Calculated properties

Task: estimate the DD-PBE0 on HSE06 geometries result for the ($\mathrm{As_{N}}$ + $\mathrm{Fe_{Ga}}$) complex in GaN (charge 0, spin 5/2, about C3v symmetry, nucleus: Ga with 4 N at 1.96 to 1.97 Å, 5.62 Å from the atom with the most spin).
Answer: quadrupole coupling eQVzz/h of ⁶⁹Ga 5.77 MHz and net spin on the atom (in its Voronoi cell) 0.005 electrons